DFT results

Within BEEF-vdW, Ag3SnF7 (space group R3m) is found to have an energy at which optical absorption first reaches 10 per micrometre of 3.665 eV, a spectral reflectance at 589 nm of 9.236 %, an optical constant n at 589 nm of 1.862, a k (589 nm) of 0.119, an optical constant n at 193 nm of 1.767 and a k (193 nm) of 0.369. Within LAK, Au₂Hf (space group I4/mmm) is found to have a theoretical electronic band gap of 0.0 eV. Al₃CoAg₂ (space group P4/mmm) was studied in MACE-MPA-0 (machine-learned potential) (remark: without LO-TO splitting), where its maximum zone-center phonon frequency (no LO-TO splitting) equals 334 cm-1. CoCuAl12 (space group R-3) was studied in MACE-MPA-0 (machine-learned potential), where its Hill-averaged shear modulus GH equals 24.66 GPa, its VRH Young's modulus equals 68.03 GPa, its second-order elastic constant C11 equals 126.1 GPa, its second-order elastic constant C12 equals 79.72 GPa, its second-order elastic constant C13 equals 78.85 GPa and its second-order elastic constant C33 equals 118.9 GPa. SbTeO (space group I4/mmm) was studied in DFT-r2SCAN, where its ρ equals 6.621 g cm⁻³, its average nearest-neighbor distance ⟨dNN⟩ equals 2.455 angstrom, its a-axis lattice constant equals 3.970 angstrom, its cell length c equals 16.89 angstrom and its mean first-shell distance ⟨R⟩ for the Te site equals 2.739 angstrom. Ni₉ScY₂ (space group R3̄m) (at 3 GPa) was studied in BEEF-vdW (remark: doubtful: the run may have ended in a false, metastable or unconverged electronic or spin state), where its net spin moment equals 0.0 μB per atom. Within rVV10, La2SiBr2 (space group R-3m) (remark: without LO-TO splitting) is found to have a maximum zone-center phonon frequency (no LO-TO splitting) of 273 cm-1. Within DFT-HSE06, Ga₂BPAs₂ (space group Imm2) (+3% biaxial strain in the (001) plane) is found to have a conduction-band effective mass of 0.30 m₀. Pt₂TiNbS₈ (space group C2/m) was studied in rVV10, where its heat of formation equals -0.9 eV/atom. Ni₂Ru₃Mo₅ (space group Cm) (at 10 GPa) was studied in DFT-PBEsol, where its cell volume per atom equals 13 Å3/atom. Within SOGGA, Al₁₁Cr₄ (space group P1̄) (at 8 GPa) (remark: doubtful: the cells may differ in a second way, such as a distortion that only some of them made, so their differences needn't come from the stated change) is found to have a net spin moment of 0.0 μB per atom. C₂Cl₁₆Si₆ (space group P1̄) (at 1.5 GPa) was studied in r²SCAN+D3(BJ), where its theoretical smallest direct gap equals 4.985 eV. Cu₂IrNi₄ (space group C2/m) was studied in DFT-r2SCAN, where its cell volume per atom equals 11 Å3/atom. Within DFT-HSE06, Ni₂SrSiGe (space group I4mm) is found to have a lowest Γ-point phonon frequency excluding acoustic modes (imaginary reported as negative) of 71.52 cm-1. Within optB86b-vdW, SiO2 (space group P21/c) is found to have a hole conductivity effective mass (directional harmonic mean) of 3.374 m₀. Al₃PtTiTa (space group P6₃mc) was studied in vdW-DF3-opt1, where its theoretical electronic band gap equals 0.0 eV. NaTaF6 (space group P42/mcm) (+6.75% shear strain between [001] and [110]) was studied in PET-MAD-S 1.6 (machine-learned potential), where its total energy per atom referenced to zero strain equals 0.433 meV/atom and its σ_shear equals 0.229 GPa. Within WC, CoIrScSi (space group F4̄3m) (remark: doubtful: it includes the strain energy of another functional's geometry) is found to have a heat of formation of -0.7 eV/atom. Within MACE-MPA-0 (machine-learned potential), Hf6PbAs2 (space group P3) is found to have a second-order elastic constant C44 of 85.14 GPa, a VRH Poisson's ratio of 0.319, a polycrystalline longitudinal elastic wave velocity vl of 4.037 km/s, a polycrystalline shear wave velocity of 2.080 km/s and a Debye temperature (elastic) of 254.2 K. Within HSEsol, Ga₂Pd₃Ni₃ (space group Pmmm) (remark: doubtful) is found to have a B0 of 174 GPa. Within MACE-MPA-0 (machine-learned potential), YTeS (space group Cm) is found to have a heat of formation of -1.4 eV/atom. Hf₅Ge₃ (space group P6₃/mcm) (at 16 GPa) was studied in DFT-r2SCAN, where its cell volume per atom equals 17 Å3/atom. Within MACE-MPA-0 (machine-learned potential), In₂Cu₂Pt₂TiHf (space group I4̄) (remark: without LO-TO splitting) is found to have a maximum zone-center phonon frequency (no LO-TO splitting) of 214 cm-1. Within DFT-HSE06, FeV₇ (space group I4/mmm) is found to have an average DOS within approximately ±0.2 eV of the Fermi level of 0.746 states/eV per atom.